First-principles data

With r2SCAN+rVV10 with HSE06 band edges, we obtain for hexagonal BaAgSb(10-12) on a monoclinic Nb2O5(001) substrate a valence offset (film less substrate) of 4.11 eV and a conduction offset (film less substrate) of 0.36 eV.

Calculations on a monoclinic Y2SiO5(20-1)/bcc Nb(110) stack with r2SCAN+rVV10 (remark: an idealized interface; this method failed its lab check) yield an inverse interface capacitance with relaxed ions of -0.6 m²/F and an added equivalent oxide thickness with relaxed ions of -0.2 Å.

In experiments on Ag on CdSe, the Schottky barrier for electrons is 0.43 eV (300 K, vacuum cleaved, photoresponse). Calculations on the CdSe(0001)/Ag interface with r2SCAN with HSE06 band edges (remark: this method failed a lab check: a barrier's change between two contacts on one III–V crystal; this method failed a lab check: a barrier's change between two nitrides or other such compounds on Si or Ge) yield an electron barrier of 0.33 eV and a hole barrier of 1.08 eV.

Calculations on Se substituting for As at the Ag(110)/GaAs(110) interface (at a coverage of 0.73 × 10¹⁴ atoms cm⁻²) with DFT-r2SCAN (remark: the reference site may not be converged; an idealized interface; this method failed its lab check on Si and Ge) yield a segregation energy (from the interior of GaAs) of -0.78 eV.

Calculations on P63/mmc Tm(0001) on Pm-3m LaSn3(111) with r2SCAN+rVV10 yield a work of separation of 2.53 J/m², a shortest distance across of 3.11 Å and a contact potential of -0.06 eV.

Calculations on the Y0.6Zr0.4O1.7/GaN heterojunction with r2SCAN with hybrid band edges (remark: a learned potential made the glass) yield a hole barrier of 1.071 eV.

Calculations on In0.3125Al0.6875As0.9375P0.0625/In0.125Al0.875As0.0625P0.9375 (substrate: Al0.625Ga0.375As(001)) with HSE06 + SOC yield an electron barrier from the first layer into the second of -0.388 eV, a hole barrier from the first layer into the second of 0.531 eV, a theoretical first layer's gap of 1.786 eV and a theoretical second layer's gap of 1.930 eV.

Calculations on the W(110)/Ni2Si(100) (Co2Si type) interface with r2SCAN+rVV10 yield a work of separation of 4.54 J/m², a work of adhesion (at most twice the metal's surface energy) of 4.54 J/m², a contact angle of 81 degrees and a spacing of 1.80 Å.

With HSE06 + SOC, we obtain for GaAs/GaP0.1875As0.8125 (substrate: GaAs(110)) an electron barrier from the first layer into the second of 0.065 eV, a hole barrier from the first layer into the second of 0.063 eV, a theoretical first layer's gap of 1.304 eV and a theoretical second layer's gap of 1.433 eV.

With r2SCAN+rVV10 with dielectric-dependent hybrid r2SCAN band edges, we obtain for P-4m2 Si3Ge(112) [diamond structure (110)] on P-4m2 Ga2AsP(100) [zincblende (110)], fit 2 (remark: not checked against measurements) a valence offset (film less substrate) of 0.33 eV and a conduction offset (film less substrate) of -0.71 eV.

Calculations on an orthorhombic Ca2Sn(100)/orthorhombic Sr2Si(100) stack with r2SCAN+rVV10 yield a work of separation of 1.49 J/m², a shortest distance across of 3.13 Å and an interface dipole of 0.75 eV.

Calculations on a hcp Tl(0001)/TiO2(100) (P4_2/mnm) stack with r2SCAN+rVV10 (remark: this method failed a lab check: work of separation) yield a work of separation of 0.57 J/m².